Computed values

r2SCAN+rVV10//rev-vdW-DF2 gives the Al(C2H5)2Cl adsorbate on the Al/Rh-terminated RhAl(110) facet (remark: the same calculation in rev-vdW-DF2 missed its lab check on binding energies) a harmonic Gibbs free energy of adsorption at 10 Pa and 200 °C of -0.60 eV, a harmonic Gibbs free energy of adsorption at 10 Pa and 300 °C of -0.31 eV and a harmonic Gibbs free energy of adsorption at 10 Pa and 400 °C of -0.01 eV.
RPBE//rev-vdW-DF2 gives the IrI3 adsorbate on the Al/Ir-terminated IrAl(110) facet (remark: the same calculation in rev-vdW-DF2 missed its lab check on binding energies; some starts fell apart, so it may be short-lived) a harmonic Gibbs free energy of adsorption at 10 Pa and 200 °C of -2.42 eV, a harmonic Gibbs free energy of adsorption at 10 Pa and 300 °C of -2.12 eV and a harmonic Gibbs free energy of adsorption at 10 Pa and 400 °C of -1.82 eV.